Simulation summary

With r2SCAN meta-GGA, we obtain for PrIr2Ge2 (space group P4/nmm) a states at the Fermi level of 0.51 per eV per atom.